formula; space group; case; theory; result
In2AlAs2Sb; Cm; -; r2SCAN meta-GGA; "lattice constant a 14.32 Å; lattice constant b 4.311 Å; lattice constant c 6.104 Å"
thortveitite-type scandium pyrogermanate; C2/m; P_{Ge} center, 1-in-6 replacement; r2SCAN meta-GGA; "lattice constant a 6.571 Å; lattice constant b 8.646 Å; lattice constant c 4.939 Å; mean distance from the doped site to its 4 nearest neighbours 1.543 Å; change in volume per atom -0.097 %"